1. Pb3ZnS2Se2 (space group R3m): revM11 computed bandgap energy 5.32 eV